Calculated properties

Q: What does r2SCAN+rVV10 give for amorphous Si68Zn32 oxide (remark: a learned potential made the glass)?
A: The harmonic specific heat at 100 K is 0.260 kJ/(kg K), the harmonic specific heat at 150 K is 0.385 kJ/(kg K), the harmonic specific heat at 200 K is 0.487 kJ/(kg K), the harmonic specific heat at 250 K is 0.570 kJ/(kg K), the harmonic specific heat at 300 K is 0.639 kJ/(kg K) and the harmonic specific heat at 400 K is 0.742 kJ/(kg K).